{"compound": "Cu (111), bare", "system": "reaction [C5H7O2]* + Ru(tmm)(CO)3 → [C5H7O2]Ru(tmm)(CO)2* + CO (Ru(tmm)(CO)3 = tricarbonyl(trimethylenemethane)ruthenium) at a full inhibitor layer of acetylacetone (enol) (bound by Hacac → C5H7O2* + ½ H2; 2.7 per nm²), surface cell area 1.48 nm², p = 10 Pa", "method": "transition-state theory on optB88-vdW//r2SCAN+rVV10", "remark": "not checked against measurements; from a constrained structure, not a true saddle; with estimated vibrations", "decadic logarithm of the rate coefficient in s⁻¹ for reaction out of the adsorbed state at 250 °C": -5.5}
{"compound": "CO adsorbed on hydroxylated rutile SnO2(110), with 4.7 terminal OH and 4.7 bridging OH per nm²", "system": "coverage 0.78 per nm², reacted: CO2 (with O from the surface, unbound)", "method": "rev-vdW-DF2//r2SCAN+rVV10", "remark": "not checked against measurements; electrons probably enter the slab's conduction band, so it's sensitive to the cell and method; depends on the slab's thickness; other products may be lower", "adsorption energy with surface reaction, referenced to the gas-phase molecule (exothermic negative) [eV]": -0.50}
{"compound": "gas-phase reaction Ge(NH2)4 → Ge(NH2)3 + NH2", "method": "PBE0-D3(BJ)", "remark": "not checked against measurements", "bond dissociation enthalpy, ΔH_298 [kJ/mol]": 353.7, "reaction entropy change at 298 K, 1 bar [J/(mol K)]": 180}
{"compound": "the reaction C2H5* → CH3CH* + H* on Mo(110)", "method": "r2SCAN+rVV10//rev-vdW-DF2", "remark": "the same calculation in rev-vdW-DF2 missed its lab check", "Ea from the adsorbed reactant [eV]": 0.63}
{"compound": "unsupported 6-cation-layer (001) slab cleaved from ferroelectric o-Hf0.5Zr0.5O2 (Pca21)", "system": "polar axis [001], Hf planes alternating with Zr planes, adsorbed F⁻ (positive face) and F on O sites (negative face), each at a coverage of 1 per 26 Å²", "method": "r2SCAN on r2SCAN+rVV10 geometries", "remark": "not checked against measurements; rough, as the bare film leaves this phase", "reaction energy ΔEr of the bare film with HF, releasing H2O, per pair of charges placed on the faces (negative if exothermic) [eV]": -1.773}
{"compound": "amorphous In-Ga oxide (In:Ga = 1:5)", "system": "Ga atom (bonded to 5 O at 1.84 to 2.10 Å), defect-free, quenched sample 1", "method": "HSE06 on r2SCAN geometries", "remark": "such values missed their lab check; a learned potential made the glass", "⁷¹Ga quadrupole coupling constant (C_Q) [MHz]": -17.7}
{"compound": "cuprite (dicopper oxide)", "system": "Cu vacancy, most stable configuration of each charge state", "method": "r²SCAN", "remark": "not checked against measurements", "relaxation volume of the defect with charge -1, electron chemical potential at the VBM [Å3]": -10.7, "relaxation volume ΔV_rel of the -1 charge state, Fermi energy at the conduction band edge [Å3]": -13.6, "sensitivity of the defect formation energy to biaxial tensile strain in the (001) plane, charge state -1, electron chemical potential at the VBM [meV/%]": 21, "rate of change of the formation energy with uniaxial-stress tensile strain along [110], q = -1, Fermi energy at the valence band edge, lowest value over orientations [meV/%]": 4, "maximum strain derivative of the defect formation energy over orientations, uniaxial tension along [110], charge state -1, Fermi level at the VBM [meV/%]": 5}
{"compound": "CH3CCH adsorbed on the Ni (111) facet", "method": "rev-vdW-DF2", "d_min(C–Ni), adsorbate C to surface Ni [angstrom]": 1.95, "C–H bond distance in the adsorbate [angstrom]": 1.10, "longest intra-adsorbate C-C bond length [angstrom]": 1.51}
{"compound": "the Σ9 (114)[1-10] symmetric tilt grain boundary in rock-salt HfN", "method": "PBEsol", "remark": "not checked against measurements; the cut leaves faces that lie above the crystal's plain ones", "W_sep [J/m^2]": 2.99}
{"compound": "α-quartz SiO2", "space_group": "P3221", "system": "Mg on Si's site next to P on Si's site, charge 0, spin 1/2, about C1 symmetry, nucleus: Si with 4 O at 1.60 to 1.65 Å, 1.65 Å from the atom with the most spin", "method": "r2SCAN on HSE06 geometries", "remark": "HSE06, which gave the structure, may spread the hole too far; the isotropic part lacks core polarization", "²⁹Si isotropic hyperfine coupling constant [MHz]": 30.7, "anisotropic part b of the silicon-29 hyperfine interaction (where A∥ = a + 2b) [MHz]": -0.73}
{"compound": "F-transfer step from adsorbed CFC(O)O to the Rh(211) surface, CFC(O)O* → CC(O)O* + F*", "method": "harmonic transition-state theory on optB88-vdW//rev-vdW-DF2", "remark": "the same calculation in rev-vdW-DF2 missed its lab check on barriers", "log10 of the forward rate constant in s⁻¹ at 200 °C": 7.7, "log10 of the forward rate constant in s⁻¹ at 300 °C": 8.7, "log10 of the forward rate constant in s⁻¹ at 400 °C": 9.4, "log₁₀(k_−1/s⁻¹), reverse step, per site with θ = 1 for each reacting adsorbate, T = 300 °C": -1.4}
{"compound": "Mg-Si co-doped wurtzite GaN with 16.7% Mg and 16.7% Si on the cation sites", "system": "(0001) growth plane, -2% biaxial strain, disorder represented by a single quasi-random Ga32Mg8Si8N48 supercell", "method": "r2SCAN+rVV10", "effective coordination of Ga atoms": 3.9, "average first-shell bond length of Ga [angstrom]": 1.920, "effective coordination of Mg atoms": 3.9, "average first-shell bond length of Mg [angstrom]": 2.008, "effective coordination of Si atoms": 3.9, "average first-shell bond length of Si [angstrom]": 1.759}